DFT results

formula & case & theory & result \\
\hline
first transition state in the aqueous cleavage of the Si-O bond of SiH(SiH3)2-OH (a cluster model of silicon) by HF & 3 further explicit waters, etchant at 1 mol/L, associative path; at this point: Si-F forms and 2 H transfers & ωB97M-V/SMD//B3LYP-D4 & Wiberg bond index (WBI) for the Si-O bond to the departing group 0.56; net atomic charge of the silicon centre from intrinsic atomic orbitals 0.71 e; IAO charge on the leaving O -0.91 e; WBI of the forming Si–F bond 0.25 \\
second intermediate in the aqueous cleavage of the Si-O bond of SiF3-OSiH3 (a cluster model of SiO2) by water (helped by H2PO4⁻) & 3 further explicit waters, etchant at 1 mol/L, associative path; at this point: adduct & ωB97M-V/SMD//B3LYP-D4 & Wiberg bond index (WBI) for the Si-O bond to the departing group 0.65; net atomic charge of the silicon centre from intrinsic atomic orbitals 2.00 e; IAO charge on the leaving O -1.01 e \\
the second transition state in the aqueous cleavage of the Si-O bond of Si(OH)3-OSiF3 (a cluster model of SiO2) by HF2⁻ & 3 further explicit waters, etchant at 1 mol/L, associative path; at this point: Si-O breaks and H transfer & ωB97M-V/SMD//B3LYP-D4 & Wiberg bond index (WBI) for the Si-O bond to the departing group 0.18; net atomic charge of the silicon centre from intrinsic atomic orbitals 1.96 e; IAO charge on the leaving O -1.06 e \\
the third transition state in the aqueous cleavage of the Si-O bond of Si(OH)3-OAl(OH)2(H2O) (a cluster model of a silicate of Al) by acid hydrolysis with H3O⁺ & 3 further explicit waters, etchant at 1 mol/L, associative path; at this point: Si-O breaks & ωB97M-V/SMD//B3LYP-D4 & Wiberg bond index (WBI) for the Si-O bond to the departing group 0.19; net atomic charge of the silicon centre from intrinsic atomic orbitals 1.93 e; IAO charge on the leaving O -0.91 e \\
first activated complex formed when an aqueous OH⁻ ion breaks the silicon–oxygen bond of the SiO2 model compound Si(OH)3-OSi(OH)3 & 1 further explicit water, etchant at 1 mol/L, associative path; at this point: Si-O forms & ωB97M-V/SMD//B3LYP-D4 & Wiberg bond index (WBI) for the Si-O bond to the departing group 0.68; net atomic charge of the silicon centre from intrinsic atomic orbitals 1.90 e; IAO charge on the leaving O -1.03 e; WBI of the forming Si–O bond 0.24 \\
first intermediate in the aqueous cleavage of the Si-O bond of Si(OH)3-OCH3 (a cluster model of deposited SiO2) by HF2⁻ & 3 further explicit waters, etchant at 1 mol/L, associative path; at this point: adduct & ωB97M-V/SMD//B3LYP-D4 & Wiberg bond index (WBI) for the Si-O bond to the departing group 0.49; net atomic charge of the silicon centre from intrinsic atomic orbitals 1.90 e; IAO charge on the leaving O -0.68 e; Si–F Wiberg index for the newly created bond 0.47 \\
intermediate in the aqueous cleavage of the Si-O bond of Si(CH3)3-OH (a cluster model of a low-k organosilicate) by F⁻ & 3 further explicit waters, etchant at 1 mol/L, associative path; at this point: adduct & ωB97M-V/SMD//B3LYP-D4 & Wiberg bond index (WBI) for the Si-O bond to the departing group 0.46; net atomic charge of the silicon centre from intrinsic atomic orbitals 1.56 e; IAO charge on the leaving O -0.86 e; Si–F Wiberg index for the newly created bond 0.34 \\
first intermediate in the aqueous cleavage of the Si-O bond of SiF3-OSi(CH3)3 (a cluster model of a silylated oxide or low-k film) by OH⁻ & 3 further explicit waters, etchant at 1 mol/L, associative path; at this point: adduct & ωB97M-V/SMD//B3LYP-D4 & Wiberg bond index (WBI) for the Si-O bond to the departing group 0.71; net atomic charge of the silicon centre from intrinsic atomic orbitals 1.99 e; IAO charge on the leaving O -1.01 e \\